Crystal	Space group	System	Functional	Remark	Result
c-In<sub>2</sub>O<sub>3</sub>	-	substitutional N impurity at the O site (NO), net spin moment: 1 μB for charge +2, 0 μB for charge +1	r2SCAN	one charge is never the lowest (negative U)	mass-weighted displacement ΔQ between the charge states (+2/+1) 2.73 amu^½ Å; largest displacement of an atom between the charge states (+2/+1) 0.18 Å
MgO	-	O self-interstitial (O<sub>i</sub>), net spin moment: 1 μB for charge +1, 0 μB for charge 0	r2SCAN	-	mass-weighted displacement ΔQ between the charge states (+1/0) 1.11 amu^½ Å; largest displacement of an atom between the charge states (+1/0) 0.11 Å
H interstitial defect near the Al<sub>2</sub>SiO<sub>5</sub>–GaN(0001) interface	-	in a-Al<sub>2</sub>SiO<sub>5</sub>, 2.8 Å from interface 2 with the N face (000-1) of GaN, relaxed with 1 O bond(s) at charge +1 and 1 Al bond(s) at charge -1	HSE06	one site in one model; its depth differs with its charge; this method missed its lab check; includes rebonding	mass-weighted displacement ΔQ between the charge states (+1/-1) 16.4 amu^½ Å
Mg on Hf's site near the interface of amorphous HfO2 on amorphous InGaZn4O7	-	0.7 Å into the amorphous HfO2 from interface 1, at a site bonded to 5 O	HSE06	one site in one model; involves a charge at which the stack's own anions bond to each other; not converged with the cell's size; this method missed its lab check; includes rebonding	mass-weighted displacement ΔQ between the charge states (0/-2) 20.3 amu^½ Å
zinc-blende GaP	F-43m	Ti on Ga's site, net spin 1 μB at charge 0 and 2 μB at charge -1	HSE06	-	mass-weighted displacement ΔQ between the charge states (0/-1) 1.03 amu^½ Å; largest displacement of an atom between the charge states (0/-1) 0.03 Å
diamond cubic Si	Fd-3m	Ga on Si's site next to interstitial Ni, net spin 1 μB at charge 0 and 0 μB at charge -1	HSE06	-	mass-weighted displacement ΔQ between the charge states (0/-1) 2.04 amu^½ Å; largest displacement of an atom between the charge states (0/-1) 0.24 Å
GaAs	-	substitutional O impurity at the As site (OAs), net spin moment: 0 μB for charge +1, 1 μB for charge 0	r2SCAN	one charge is never the lowest (negative U)	mass-weighted displacement ΔQ between the charge states (+1/0) 4.33 amu^½ Å; largest displacement of an atom between the charge states (+1/0) 0.48 Å
4H-SiC	-	substitutional Mg impurity at the Si site complexed with a substitutional P impurity at the C site (MgSi–PC), on the quasi-cubic site of C and the quasi-cubic site of Si, net spin 3 μB at charge +2 and 2 μB at charge +1	HSE06	the spin is unsure	mass-weighted displacement ΔQ between the charge states (+2/+1) 0.90 amu^½ Å; largest displacement of an atom between the charge states (+2/+1) 0.07 Å
AlN	-	substitutional Tc impurity at the Al site (TcAl), net magnetization 4 μB (q = 0), 5 μB (q = -1), metastable geometry for q = 0	r2SCAN	-	mass-weighted displacement ΔQ between the charge states (0/-1) 2.06 amu^½ Å; largest displacement of an atom between the charge states (0/-1) 0.26 Å
cubic Y2O3	Ia-3	Sn on Y's site, on the Y site with 6 O neighbours at a mean 2.28 Å, net spin 0 μB at charge -1 and 1 μB at charge -2	r2SCAN	one charge is never the lowest (negative U)	mass-weighted displacement ΔQ between the charge states (-1/-2) 5.02 amu^½ Å; largest displacement of an atom between the charge states (-1/-2) 0.36 Å
oxygen at an interstitial site near the junction of monoclinic-phase HfO<sub>2</sub>(001) and amorphous SiO<sub>2</sub>	-	2.1 Å into the monoclinic HfO2 from interface 1, bonded to 1 O at charge +2, bonded to 1 Hf + 2 Si at charge -2	HSE06	one site in one model; a metastable level; includes a wider rearrangement of the stack; the defect moves or rebonds away from this site; its depth differs with its charge; this method missed its lab check; includes rebonding	mass-weighted displacement ΔQ between the charge states (+2/+1) 14.4 amu^½ Å
hexagonal La<sub>2</sub>O<sub>3</sub>	P-3m1	substitutional Fe impurity at the La site (FeLa), net spin moment: 7 μB for charge +2, 6 μB for charge +1	DD-r²SCAN	-	mass-weighted displacement ΔQ between the charge states (+2/+1) 5.62 amu^½ Å; largest displacement of an atom between the charge states (+2/+1) 0.68 Å
Si monovacancy near the interface between Al<sub>2</sub>O<sub>3</sub> and Si(001)	-	1.8 Å into the Si from interface 2, the lower (001) face of Si against Al2O3, at a site bonded to 4 Si	HSE06	one site in one model; one charge is only metastable; the defect moves or rebonds away from this site; includes a wider rearrangement of the stack; this method missed its lab check; includes rebonding	mass-weighted displacement ΔQ between the charge states (+1/0) 11.8 amu^½ Å
corundum (Al<sub>2</sub>O<sub>3</sub>)	-	substitutional Zn impurity at the Al site complexed with the H interstitial (Zn<sub>Al</sub>–H<sub>i</sub>), net magnetization 0 μB (q = 0), 1 μB (q = -1), metastable geometry for q = -1	HISS	one charge is never the lowest (negative U)	mass-weighted displacement ΔQ between the charge states (0/-1) 2.69 amu^½ Å; largest displacement of an atom between the charge states (0/-1) 1.07 Å
wurtzite BeO	P63mc	B on Be's site, net spin 1 μB at charge -2 and 0 μB at charge -3, in a metastable form at charge -2	HSE06	one charge is never the lowest (negative U)	mass-weighted displacement ΔQ between the charge states (-2/-3) 4.16 amu^½ Å; largest displacement of an atom between the charge states (-2/-3) 0.73 Å
wurtzite GaN	P63mc	interstitial Ta, net spin 0 μB at charge +5 and 1 μB at charge +4	HISS	the same atoms are lower as another defect; an unsure charge correction	mass-weighted displacement ΔQ between the charge states (+5/+4) 2.58 amu^½ Å; largest displacement of an atom between the charge states (+5/+4) 0.14 Å